First-principles data

With r²SCAN, we obtain for InZr$_{4}$S$_{8}$ (space group F-43m, #216) an unscreened plasma frequency of 1.75 eV, an rms electron group velocity at E$_{F}$ of 3.40 ×10⁵ m/s and a ρ$_{0}$ × λ of 58.3 ×10⁻¹⁶ Ω m². With r2SCAN+rVV10, we obtain for ordered Mg$_{0.75}$Hg$_{0.25}$Te (space group P-43m, #215) a mean Bader effective charge Q$_{B}$ of Mg of 1.60 e, a mean Bader effective charge Q$_{B}$ of Hg of 0.20 e and a mean Bader effective charge Q$_{B}$ of Te of -1.25 e. With r²SCAN, we obtain for CoAl$_{3}$ (space group Pnma, #62) a resistivity × MFP, worst axis of 33.8 ×10⁻¹⁶ Ω m². Calculations on Ca3Au7Sn2Ge2 (space group Imm2) with r²SCAN yield a modulus of rigidity of 26.5 GPa, a Young's modulus (Y) of 71.7 GPa, a Poisson's ratio σ of 0.35, a density of 10.6 g/cc, an incompressibility K of 81.0 GPa and a Ranganathan–Ostoja-Starzewski anisotropy index of 0.65. With r2SCAN+U, we obtain for CeNi(BO$_{3}$)$_{2}$ (space group R-3, #148) an avg. spin mag. moment per Ni (own + induced) of 2 Bohr magnetons. With r2SCAN+U shifted to the HSE06 gap, we obtain for AgZnCoF₆ (space group #9) a computed blueshift of the absorption onset from the bandgap of 0.01 eV, a direct absorption onset at α = 10 μm⁻¹ of 1.92 eV, a direct absorption coefficient at 589 nm of 34 per μm and an ideal solar conversion efficiency of a 0.5 micron thick PV cell without phonon-assisted absorption of 23.7 %. Calculations on FeCo3Ir (space group C2/m) with r²SCAN yield a net magnetization of 1.85 T and a spin polarization at the Fermi level of -56 %. Calculations on BaNdFe$_{2}$O$_{5}$ (space group P4/mmm, #123) with r2SCAN+U yield a C11 of 266 GPa, a C12 of 153 GPa, a C13 of 74.1 GPa, a C33 of 203 GPa, a C44 of 68.7 GPa and a C66 of 123 GPa. With r2SCAN+rVV10, we obtain for CoSnSe$_{3}$ (space group P2$_{1}$/m, #11) a ΔE$_{f}$ of -0.32 eV/atom. With r2SCAN+rVV10, we obtain for TlCaScBr$_{6}$ (space group P-31c, #163) a m* of holes parallel to the (001) plane of 0.77 m_e and a c-axis hole effective mass of 0.74 m_e. Calculations on Ba$_{3}$(CO$_{3}$)Cl$_{4}$ (space group Pnma, #62) with r²SCAN yield an avg. Bader vol. (Ba) of 25.4 Å^3, an avg. Bader vol. (C) of 3.3 Å^3, an avg. Bader vol. (O) of 14.5 Å^3 and an avg. Bader vol. (Cl) of 31.9 Å^3. Calculations on Mg3Pt2Au (space group P4/mmm) with r²SCAN yield a nearest-neighbour bond length d(Mg–Pt) of 2.72 Å and a nearest-neighbour bond length d(Mg–Au) of 2.85 Å. Calculations on SrPtIn$_{4}$ (space group Cmcm, #63) with r²SCAN yield a ħω_p (intraband, unscreened) of 4.83 eV, a lowest bare plasma energy over all polarisations of 3.92 eV, a lowest plasmon excitation energy of 11.42 eV, a quasi-static Q$_{LSPR}$ (−ε$_{1}$/ε$_{2}$) at 633 nm of 0.63, a solar absorptance α$_{s}$ (opaque) of 31 % and a luminous transmittance of a 10 nm thick film of 24 %. With r²SCAN, we obtain for Ba$_{2}$InGe$_{2}$ (space group P4/mbm, #127) an avg. Bader vol. (Ba) of 28.8 Å^3, an avg. Bader vol. (In) of 35.4 Å^3 and an avg. Bader vol. (Ge) of 31.1 Å^3. Calculations on Ti$_{6}$Sn$_{2}$S (space group P-62m, #189) with r²SCAN yield a density of states at the Fermi level of 0.76 per eV per atom. Calculations on Zr$_{6}$CN$_{5}$ (space group C2/m, #12) with r²SCAN (remark: metallic, and in good metals electrons carry most of the heat) yield an electronic thermal conductivity LσT at 300 K (Wiedemann–Franz) of 43 W/mK, a Pugh ratio (K/G) of 1.57, a longitudinal sound velocity of 8.15 km/s, a shear sound velocity of 4.79 km/s, an average acoustic velocity of 5.30 km/s, a Θ$_{D}$ of 685 K and a minimum lattice contribution to the thermal conductivity of 1.9 W/mK. With r2SCAN+U, we obtain for Zn$_{2}$VWO$_{6}$ (space group P2$_{1}$/c, #14) a hole effective mass along [010] of 1.5 m_e, a m$_{h}$* (3° from a) of 1.6 m_e and a hole effective mass at 3 degrees from the direction perpendicular to the ab plane of 8.5 m_e. With r²SCAN, we obtain for KIr(HF2)F4 (space group P1) an average volume per atom of 14.3 Å3/atom. With r²SCAN, we obtain for AuTl$_{2}$ (space group I4/mcm, #140) a lightness (L*) of 85, a CIELAB red-green coordinate a* of 1, a CIELAB yellow-blue coordinate b* of -1 and a CIELAB chroma of 1. Calculations on TlFe$_{2}$I$_{8}$ (space group C2/m, #12) with r2SCAN+U+rVV10 yield an energy above the ground-state hull of 107 meV atom⁻¹, a density of 4.95 g/cc and a heat of formation with spin-orbit effects included of -0.254 eV/atom. Calculations on Sc$_{6}$Pd$_{2}$S (space group P2$_{1}$/c, #14) with r²SCAN yield a density of states at the Fermi level of 0.94 per eV per atom. Calculations on SrCaAsBr (space group R3m, #160) with r2SCAN+rVV10 yield a mean Bader effective charge Q$_{B}$ of Sr of 1.45 e, a mean Bader effective charge Q$_{B}$ of Ca of 1.46 e, a mean Bader effective charge Q$_{B}$ of As of -2.02 e and a mean Bader effective charge Q$_{B}$ of Br of -0.89 e. With r²SCAN, we obtain for LiZrCoGe (space group F-43m) a m$_{e}$* of 2.10 m_e. Calculations on CsRb2PuBr6 (space group P21/c) with r2SCAN+U yield an avg. Bader vol. (Cs) of 40.0 Å^3, an avg. Bader vol. (Rb) of 30.5 Å^3, an avg. Bader vol. (Pu) of 21.6 Å^3 and an avg. Bader vol. (Br) of 45.7 Å^3. With r²SCAN, we obtain for La2Pt4InGa3 (space group P-4m2) an average volume per atom of 20.3 Å3/atom. With r²SCAN, we obtain for Fr$_{2}$NaPbF$_{6}$ (space group Fm-3m, #225) a net magnetization of 0.00 μB/atom. With r²SCAN, we obtain for Zr$_{3}$Co$_{2}$Pd (space group P4/mmm, #123) a C11 of 190 GPa, a C12 of 90.7 GPa, a C13 of 117 GPa, a C33 of 213 GPa, a C44 of 54.1 GPa and a C66 of 54.3 GPa. With r²SCAN, we obtain for Ba$_{4}$Cu$_{3}$Zn (space group Pmm2, #25) a C$_{abs}$/V of a small sphere in water (400–700 nm) of 38 μm²/μm³ and a C$_{abs}$/V of a small sphere in water (700–1350 nm) of 7.3 μm²/μm³. With r²SCAN, we obtain for La$_{3}$Ga (space group Pm-3m, #221) a 4p orbital population per Ga atom (occupied states) of 2.1 and a Ga 4p-band center vs. E$_{F}$ (occupied states) of -1.21 eV. With r²SCAN, we obtain for YOsB$_{4}$ (space group Pbam, #55) a C$_{abs}$/V of a small sphere in water (400–700 nm) of 10 μm²/μm³ and a C$_{abs}$/V of a small sphere in water (700–1350 nm) of 6.8 μm²/μm³. With r²SCAN, we obtain for Ca2Ru2Ga2C (space group C2/m) a Ca-site V$_{zz}$ of -0.68 ×10²¹ V/m², an asymmetry parameter of the electric field gradient at Ca of 0.30, a magnitude of the Ca quadrupole coupling constant of 0.667 MHz, a highest NQR transition frequency for Ca of 0.142 MHz, a Ru-site V$_{zz}$ of 5.94 ×10²¹ V/m² and an asymmetry parameter of the electric field gradient at Ru of 0.63. Calculations on Fr$_{3}$NaCd$_{2}$F$_{9}$ (space group P-3m1, #164) with r²SCAN yield a density of states at the Fermi level of 0.24 per eV per atom.